Simulation summary

1. reaction Al(C2H5)(Cp)* → Al(C2H5)* + (Cp)* on Al/Co-terminated CoAl(110): rev-vdW-DF2 (remark: this method puts whole depositions too far uphill) ΔE$_{r}$ (each adsorbed species calculated separately) 0.17 eV
2. reaction HF* + O* → OH* + F* on Al-terminated θ-CuAl2(001): RPBE//rev-vdW-DF2 (remark: not checked against measurements) ΔE$_{r}$ (each adsorbed species calculated separately) -0.93 eV
3. (101)-oriented α-cristobalite SiO$_{2}$ with surface Si–H species at an areal density of 4.9 nm⁻², reaction BuSH → SBu* + H* (by S-H scission, opening one of the surface's Si-O bonds; BuSH = butanethiol), lateral cell area: 1.63 nm²: optB88-vdW//r²SCAN+rVV10 (remark: not checked against measurements) ΔE$_{r}$ for forming the adsorbed products from the non-interacting reactants 0.87 eV
4. SiF$_{3}$N(CH$_{3}$)$_{2}$(a) → N(CH$_{3}$)$_{2}$(a) + SiF$_{3}$(a) at the Si-terminated NbSi$_{2}$(10-12) surface: RPBE//rev-vdW-DF2 (remark: not checked against measurements) ΔE$_{r}$ (each adsorbed species calculated separately) -0.48 eV
5. reaction of adsorbed Si$_{2}$H$_{6}$ with adsorbed Br to form adsorbed SiH$_{3}$SiH$_{2}$ and adsorbed HBr on the Si-terminated (111) surface of TiSi$_{2}$ in the C54 structure: optB88-vdW//rev-vdW-DF2 (remark: not checked against measurements) ΔE$_{r}$ (each adsorbed species calculated separately) 0.83 eV
6. dissociation of adsorbed BH$_{2}$Cl into adsorbed BHCl and H on Ru(0001): RPBE//rev-vdW-DF2 (remark: not checked against measurements) ΔE$_{r}$ (each adsorbed species calculated separately) 0.02 eV
7. the reaction CH3N(CH3)CHCH2* → CH3N(CH3)CCH2* + H* on Al/Ni-terminated NiAl(110): RPBE//rev-vdW-DF2 (remark: not checked against measurements) ΔE$_{r}$ (each adsorbed species calculated separately) 0.25 eV
8. decomposition of adsorbed RhCl(CO) to adsorbed RhCl and adsorbed CO on Rh(111) with 6.0 preadsorbed N atoms per nm², simulation cell of 1.01 nm² in the surface plane: rev-vdW-DF2 (remark: this method puts whole depositions too far uphill; the layer has a lower arrangement that the search missed) ΔE$_{r}$ (each adsorbed species calculated separately) -0.06 eV
9. AlH(CH$_{3}$)$_{2}$* + TiCl$_{4}$* → AlH(CH$_{3}$)$_{2}$Cl* + TiCl$_{3}$* on Al$_{3}$Ti(110) (Al termination): rev-vdW-DF2 (remark: this method puts whole depositions too far uphill) ΔE$_{r}$ (each adsorbed species calculated separately) 0.29 eV
10. reaction Hacac* → acac* + H* on Si-terminated IrSi(011) (axes b < a < c), Hacac: acetylacetone (enol), acac: acetylacetonate: rev-vdW-DF2 (remark: not checked against measurements) ΔE$_{r}$ (each adsorbed species calculated separately) -0.47 eV
11. clean Co(0001), reaction [C4H9S]* + HfCl4 → Cl* + [C4H9S]HfCl3 at a full inhibitor layer of butanethiol (bound by BuSH → C4H9S* + ½ H2; 6.1 per nm²), lateral cell area: 1.47 nm²: rev-vdW-DF2//r²SCAN+rVV10 (remark: not checked against measurements; the separated products may be too high) reaction energy from the separated reactants to the separated products 1.02 eV
12. reaction cyclo[CCCHCHCHCH]* → CHCHCHCCCH* on Si-terminated hexagonal MoSi2(10-11): optB88-vdW//rev-vdW-DF2 (remark: not checked against measurements) ΔE$_{r}$ (each adsorbed species calculated separately) 0.79 eV